DFT results

Formula, System, Method, Remark, "ΔE, separated reactants → adsorbed products [eV]"
amorphous HfO2 with 6.7 OH/nm², "reaction O-H* + ZrCl4 → O-ZrCl3* + HCl at a full inhibitor layer of butanethiol (bound by BuSH + OH* → C4H9S* + H2O; 3.3 per nm²), less one molecule per cell,, in-plane cell area 1.19 nm²", HSE06-D3(BJ)//r²SCAN+rVV10, not checked against measurements; one patch of a glass that a learned potential made, -0.88
TiN(100) (clean surface), "reaction Mo(cht)(CO)3 → C10H7MoO3* + H* (by C-H scission, on the surface's metal atoms; Mo(cht)(CO)3 = tricarbonyl(cycloheptatriene)molybdenum) at a full inhibitor layer of pyridine (bound by pyridine → C5H4N* + ½ H2; 4.5 per nm²), less one molecule per cell,, in-plane cell area 1.78 nm²", optB88-vdW//r²SCAN+rVV10, "not checked against measurements; a product has no bond to the surface, and might desorb", 0.31
"SiOCH model surface of methylated a-SiO2 (2.8 Si-CH3/nm², 1.4 OH/nm²)", "reaction O-[C3H9Si]* + Ni(dmap)2 → O-Ni(dmap)* + [C3H9Si]dmap (Ni(dmap)2 = bis(1-dimethylamino-2-propoxo)nickel) at a full inhibitor layer of (dimethylamino)trimethylsilane (bound by SiMe3(NMe2) + H* → SiC3H9* + C2H7N; 0.7 per nm²), in-plane cell area 1.45 nm²", ωB97M-V//r²SCAN+rVV10, not checked against measurements; one patch of a glass that a learned potential made; the slab may have a lower form, -0.18
bare Cu(111), "reaction Ru(EtCp)2 → C14H17Ru* + H* (by C-H scission; Ru(EtCp)2 = bis(ethylcyclopentadienyl)ruthenium) at a full inhibitor layer of butylsilane (bound by SiH3(nBu) → SiC4H11* + ½ H2; 6.1 per nm²), less one molecule per cell,, 1.48 nm² cell", optB88-vdW//r²SCAN+rVV10, "not checked against measurements; a product has no bond to the surface, and might desorb", 1.02